Simulation summary

LDA (VWN) run on TaS2, sheet, two layers, turned 180°, S over Ta finished: D(E) averaged from about 0.2 eV below to about 0.2 eV above EF = 0.755 states/eV per atom